[DFT-r2SCAN] amorphous In-Ga-Zn oxide (In:Ga:Zn = 10:1:1), H atom (of a hydroxyl; nearest O at 1.002 and 1.64 Å; its O has In at 2.12 Å (which has 6 O), In at 2.27 Å (5 O), In at 2.31 Å (6 O)) at interstitial H (charge +1; as a hydroxyl; nearest metals In at 2.7 Å, In at 2.7 Å, In at 2.8 Å, In at 2.8 Å and In at 2.9 Å) (remark: such values missed their lab check, which had only other elements; a learned potential made the glass): ²H NMR quadrupolar coupling parameter C_Q = 0.187 MHz, asymmetry η_Q of the quadrupole coupling tensor = 0.02
[PBE0-D3(BJ)//ωB97X-D3(BJ)] the gas-phase dissociation SeH → Se + H (remark: not checked against measurements): bond dissociation energy at 0 K = 3.18 eV
[DFT-r2SCAN] cubic diamond (C), Cuᵢ diffusion, path: the lowest for long-range travel, charge 0 (remark: a rival form or path lies close; this method missed its lab check): pressure derivative of the migration barrier, dE_m/dP = -1.0 Å3, rate of change of the diffusion barrier with equibiaxial tensile strain in the (001) plane, lowest value over orientations = 38 meV/%, maximum ∂E_m/∂ε_biax over orientations, (001) plane, tensile strain positive = 59 meV/%, min. dE_m/dε over orientations (uniaxial stress ∥ [110], tensile ε > 0) = -176 meV/%, largest (most positive) strain coefficient of the migration energy among orientations, under uniaxial tension along [110] = 214 meV/%
[r²SCAN+rVV10] HNEt2 adsorbed on fluorinated monoclinic HfO2(-111), with 18.3 F per nm², adsorbed as the whole molecule, 0.76 per square nanometre (remark: not checked against measurements; the surface is metastable, as it has a lower form; a bond of the surface opens): adsorption energy E_ads (negative = exothermic) = -1.38 eV
[ωB97X-D3(BJ)] gaseous BH(NH2)⁻, singlet, anion of: amidohydridoboron (remark: more diffuse functions might bind the anion more; the ion is at best metastable): zero-point vibrational energy = 0.955 eV, lowest harmonic vibrational frequency = 488 cm^-1, max. harmonic vib. freq. = 3686 cm^-1
[r²SCAN + spin-orbit coupling + Boltzmann transport with a constant relaxation time] SnCuLu (No. 186), relaxed using the r2SCAN functional (remark: the same calculation in r2SCAN missed its lab check on Hall coefficients for a constant mean free path; the mean Hall coefficient's sign depends on the scattering that is assumed; so anisotropic that a polycrystal's value can lie far from the mean): ordinary Hall coefficient for B ∥ a and ω_cτ ≪ 1 at 295 K (R_H < 0 for electrons) = 16.2 ×10⁻¹⁰ m³/C, low-field ordinary R_H (295 K, H ∥ c) = 27.1 ×10⁻¹⁰ m³/C, ordinary Hall effect (OHE) coefficient averaged over orientations at 295 K (weak field, negative for electrons) = 19.8 ×10⁻¹⁰ m³/C
[DFT-HSE06] theta-Al2O3 (C2/m), Ga on Al's site, in its lowest form at each charge (remark: not checked against measurements): defect relaxation volume for q = 0 = 2.4 Å3, slope of the defect formation energy versus biaxial strain in the (001) plane (tensile positive) for charge state 0 = -42 meV/%, strain coefficient of the formation energy for uniaxial stress along [100], tension positive, charge state q = 0 = -11 meV/%
[r²SCAN+rVV10] an SnS-type monolayer of SnSe, at +4% strain along the zigzag axis with the other axis held, in a form with no polar shift, on the polar form's lattice (remark: not checked against measurements): relative energy (polar phase set to zero) = 91.22 meV per 4-atom cell
[ωB97M-V//ωB97X-D3(BJ)] gas-phase dissociation Ti(NMe2)3⁻ → Ti(NMe2)2 + NMe2⁻ (remark: not checked against measurements; a ground state's spin is unsure): ΔE of dissociation at 0 K = 3.14 eV
[LDA on PBEsol geometries] NiSi₂ (No. 225), random distribution of silicon vacancies, defect-to-lattice-site ratio 2.9:100, corresponding to 4% of the silicon positions: DOS at E_F = 0.27 states/(eV atom)
[r²SCAN with semicore states] amorphous indium gallium zinc oxide with an atomic ratio of In:Ga:Zn = 1:2:1, 36 Ga atoms, pristine, quenched model 1 (remark: such values missed their lab check; a learned potential made the glass): average absolute nuclear quadrupole coupling constant C_Q of ⁷¹Ga across all sites = 18.6 MHz, average magnitude of C_Q(⁷¹Ga) for the 18 Ga atoms bonded to 4 O = 20.6 MHz, average magnitude of C_Q(⁷¹Ga) for the 17 Ga atoms bonded to 5 O = 16.3 MHz
[ωB97M-V/C-PCM//B3LYP-D4 with no outer waters] the aqueous equilibrium [VF2(H2O)4]⁺ + F⁻ ⇌ [VF3(H2O)3] + H2O (remark: the same calculation in ωB97M-V/SMD missed its lab check): log K for binding at 25 °C = 21.3
[ωB97M-V/SMD//B3LYP-D4] second intermediate in the aqueous cleavage of the Si-F bond of Si(OSiH3)3-F (a cluster model of fluorinated SiO2) by water, 3 further explicit waters, in pure water, associative path; at this point: adduct: Wiberg bond index of the Si–F bond to the leaving group = 0.53, intrinsic atomic orbital partial charge on the central silicon atom = 1.93 e, q_IAO(leaving F) = -0.63 e
[HSE06-D3//r²SCAN+rVV10] AlCl3 adsorbed on GaN(10-10), with one F on each top Ga and one H on each top N, coverage 1.01 per nm², intact (remark: not checked against measurements; counts from the monomer, though the vapour can be largely dimers; at best metastable, as a reacted form is lower in r2SCAN+rVV10): adsorption energy E_ads (negative = exothermic) = -1.72 eV
[B2GP-PLYP-D3(BJ)//ωB97X-D3(BJ)] gaseous HfCp(NMe2)3, name: (cyclopentadienyl)tris(dimethylamido)hafnium (remark: not checked against measurements): vertical ionization potential = 7.14 eV, adiabatic ionization potential = 6.72 eV
[HSE06 on r²SCAN geometries] gallium zinc oxide (amorphous, 5 Ga per 1 Zn), O atom (bonded to 3 Ga; 3.40 Å from the defect) at an O vacancy (charge 0; the missing O was bonded to 2 Ga and 1 Zn; nearest metals Ga at 1.6 Å, Ga at 1.8 Å, Zn at 2.5 Å, Ga at 3.0 Å and Ga at 3.3 Å) (remark: such values missed their lab check; a learned potential made the glass): oxygen-17 quadrupolar coupling C_Q = 5.78 MHz
[DFT-r2SCAN] gallium zinc oxide (amorphous, 1 Ga per 5 Zn), Zn atom (bonded to 5 O at 2.01 to 2.11 Å), pristine, quenched model 2 (remark: such values missed their lab check; a learned potential made the glass): zinc-67 quadrupolar coupling C_Q = 14.3 MHz, asymmetry η_Q of the quadrupole coupling tensor = 0.77
[r²SCAN+rVV10//rev-vdW-DF2] HCl* dissociation to Cl* and H* on the Al-terminated Al₃Ti(110) surface (remark: the same calculation in rev-vdW-DF2 missed its lab check): activation barrier relative to the adsorbed reactant = 0.19 eV, transition-state energy relative to the gas-phase reactant = -0.05 eV
[DFT (LDA)] Ti-alloyed polar Pca2₁ HfO₂ with Ti on 6.25% of cation sites, in-plane lattice fixed to the polar phase's (111) plane at +3% biaxial strain, most stable orientation of this phase, one Hf₃₀Ti₂O₆₄ special quasirandom structure (remark: not checked against measurements): energy above the polar Pca2_1 film = 0.0 meV per formula unit
[transition-state theory on optB88-vdW//r²SCAN+rVV10] amorphous MoO₃ with 4.1 OH/nm² (model of the native oxide on Mo), reaction MoO2Br2 → MoO2Br* + Br*, lateral cell area 1.46 nm², under 10 Pa of gas (remark: r2SCAN+rVV10 missed its lab check on sticking probabilities; from a constrained structure, not a true saddle; one patch of a glass that a learned potential made; with estimated vibrations): log10 of the rate constant from the adsorbed state in s⁻¹ at 250 °C = 6.9
[r²SCAN molecular dynamics] Si (Fd-3m), recoiling Si atom, bonded to 4 Si, 144-atom cell at 0 K, kicked along [-0.04 -0.73 1], 35° from pointing at a bonded neighbour, on a line that passes 0.6 Å from the Si atom 3.8 Å ahead, one trajectory after a recoil of 27.1 eV: instantaneous KE of the primary recoil (t = 3.32 fs) = 25.61 eV, instantaneous KE of the primary recoil (t = 5.03 fs) = 23.63 eV, instantaneous KE of the primary recoil (t = 7.76 fs) = 19.51 eV, instantaneous KE of the primary recoil (t = 10.77 fs) = 16.53 eV, instantaneous KE of the primary recoil (t = 16.13 fs) = 15.33 eV, instantaneous KE of the primary recoil (t = 24.42 fs) = 10.09 eV
[RPBE] Cu3Au-type Ir₃Zr: a-axis length = 3.996 Å; vs measured: a = 3.943 Å (Cu3Au type)
[ωB97M-V//r²SCAN+rVV10] surface-fluorinated bixbyite In₂O₃(111) (F coverage: 3.4 atoms/nm²), reaction In* + 3 F* + Sn(acac)2(g) → In vacancy + InF2(acac)(g) + SnF(acac)(g) at a top In atom (originally bonded to 3 O and 3 F), 1.78 nm² surface cell (remark: r2SCAN+rVV10 missed its lab check on which materials etch): overall energy of reaction per atom etched = 5.53 eV
[optB88-vdW//r²SCAN+rVV10] bare W(110), reaction pyrrole → C4H4N* + H* (by C-H scission), 1.13 nm² cell (remark: not checked against measurements): adsorbed-product state energy with respect to the isolated reactants = -2.41 eV